Calculated properties

* PtOS (No. 129), using the ZrOS cell parameters: GGA-PBEsol lowest optical phonon at the zone centre (negative if imaginary) -380.5 cm⁻¹
* Co₄HfNbSi₄ (No. 65): PET-OMat-S (machine-learned potential) lowest optical phonon at the zone centre (negative if imaginary) 91.50 cm⁻¹
* RuAl2 (I4/mmm), +1% biaxial strain in the (001) plane: optB88-vdW lowest optical phonon at the zone centre (negative if imaginary) 226.9 cm⁻¹
* ThRh2 (P63/mmc), at 1.5 GPa: r²SCAN lowest optical phonon at the zone centre (negative if imaginary) 62.06 cm⁻¹
* Sr₂ScTaO₆ (No. 123): MACE-MPA-0 (machine-learned potential) lowest optical phonon at the zone centre (negative if imaginary) -87.74 cm⁻¹
* Ga₂Al₃Sb₅ (No. 5): GGA-PBEsol lowest optical phonon at the zone centre (negative if imaginary) 67.70 cm⁻¹
* Mg₂Sb₂O₇ (No. 12): SevenNet-0 (machine-learned potential) lowest optical phonon at the zone centre (negative if imaginary) 18.07 cm⁻¹
* GaBP₂ (No. 156): PET-MAD-S 1.6 (machine-learned potential) lowest optical phonon at the zone centre (negative if imaginary) 134.4 cm⁻¹
* cubic indium nitride, -2% isotropic strain within the (001) plane: GGA-PBEsol lowest optical phonon at the zone centre (negative if imaginary) 458.0 cm⁻¹
* WHfTe₄, atomically thin sheet: GGA-PBE lowest optical phonon at the zone centre (negative if imaginary) 50.24 cm⁻¹
* lanthanum oxide (No. 164): PET-OMat-S (machine-learned potential) lowest optical phonon at the zone centre (negative if imaginary) 97.69 cm⁻¹
* PbSi₂N₄ (No. 11): GFN1-xTB (tight binding) lowest optical phonon at the zone centre (negative if imaginary) 54.74 cm⁻¹
* Hf₂Zr₃S₁₀, atomically thin sheet, ε_biax = +1.2% in plane: r²SCAN lowest optical phonon at the zone centre (negative if imaginary) 29.52 cm⁻¹
* titanium monosilicide (No. 65), uniaxially strained by +1% along [010]: GGA-PBEsol lowest optical phonon at the zone centre (negative if imaginary) 134.5 cm⁻¹
* W2MoCrN4 (P-3m1): MACE-MPA-0 (machine-learned potential) lowest optical phonon at the zone centre (negative if imaginary) 86.38 cm⁻¹
* In3Ga3PAs5 (Pmm2): PET-OMat-S (machine-learned potential) lowest optical phonon at the zone centre (negative if imaginary) 42.70 cm⁻¹
* FePd₄ (No. 166): MACE-MPA-0 (machine-learned potential) lowest optical phonon at the zone centre (negative if imaginary) 56.76 cm⁻¹
* Ga₄P₂AsSb (No. 160): PET-OMat-S (machine-learned potential) lowest optical phonon at the zone centre (negative if imaginary) 42.01 cm⁻¹
* Bi3Sb3Se4Te5 (Cm): PET-OMat-S+D3(BJ) (machine-learned potential) lowest optical phonon at the zone centre (negative if imaginary) 40.55 cm⁻¹
* Ba₂SrHf₃O₉ (No. 123): SevenNet-l3i5 (machine-learned potential) lowest optical phonon at the zone centre (negative if imaginary) 33.24 cm⁻¹
* LaAlO3 (P3m1): SevenNet-l3i5 (machine-learned potential) lowest optical phonon at the zone centre (negative if imaginary) 115.3 cm⁻¹
* t-selenium: r²SCAN lowest optical phonon at the zone centre (negative if imaginary) 95.80 cm⁻¹
* Mg₂CdZn₃O₆ (No. 146), uniaxially strained by -1.2% along [0001]: GGA-PBEsol lowest optical phonon at the zone centre (negative if imaginary) 76.48 cm⁻¹
* Hg₂STe (No. 115): PBE+D3 lowest optical phonon at the zone centre (negative if imaginary) 10.93 cm⁻¹
* ZrSi₂GeO₈ (No. 2): MACE-MPA-0 (machine-learned potential) lowest optical phonon at the zone centre (negative if imaginary) 79.43 cm⁻¹
* zinc-blende GaP (F-43m), -1% biaxial strain in the (001) plane: GFN1-xTB (tight binding) lowest optical phonon at the zone centre (negative if imaginary) 305.5 cm⁻¹
* MnFe₃ (No. 221), +0.5% isotropic strain within the (001) plane: GGA-PBE (remark: doubtful) lowest optical phonon at the zone centre (negative if imaginary) 147.3 cm⁻¹
* HgMnSeTe (P3m1): PW91+U lowest optical phonon at the zone centre (negative if imaginary) 27.47 cm⁻¹
* Al₅P₂As₃ (No. 160), ε_biax = +1% in the (0001) plane, all other strains zero: GGA-PBE lowest optical phonon at the zone centre (negative if imaginary) 55.20 cm⁻¹, mean electronic relative permittivity 9.033, long-wavelength refractive index (mean over directions) 3.006
* w-boron nitride (No. 186): PET-OMat-S (machine-learned potential) lowest optical phonon at the zone centre (negative if imaginary) 456.4 cm⁻¹
* HfMoN2 (C2/m): SevenNet-l3i5 (machine-learned potential) lowest optical phonon at the zone centre (negative if imaginary) -209.6 cm⁻¹
* InGaSSe (P-6m2), at 4 GPa: MACE-MPA-0+D3(BJ) (machine-learned potential) lowest optical phonon at the zone centre (negative if imaginary) 12.24 cm⁻¹